Simulation summary

harmonic transition-state theory on rev-vdW-DF2 predicts that MoOCl₄* dissociation to MoOCl₃* + Cl* on B/Mo(110) with 23.2 B atoms/nm² (simulation cell of 1.12 nm² in the surface plane) (remark: this method missed its lab check on clean surfaces' barriers) has a log10 of the site-normalized backward rate constant in s⁻¹ at unit coverages, 300 °C of -5.6 and a log10 of the reactive sticking probability at 300 °C of 0.0. harmonic transition-state theory on rev-vdW-DF2 predicts that the reaction Ru(CH3C(O)CHC(CH2)O)(acac)(CO)2* → Ru(acac)(CO)2* + CH3C(O)CHC(CH2)O* on Ru(0001) precovered with 15.7 Si per nm² (1.59 nm² cell, acac: acetylacetonate) (remark: this method missed its lab check on clean surfaces' barriers; the search may have missed a lower arrangement of the layer; the barrier may be far too high, as the top wasn't joined to the reactant; no saddle, as the path falls straight to the products; further bonds break past the saddle) has a log10 of the site-normalized backward rate constant in s⁻¹ at unit coverages, 300 °C of -9.9.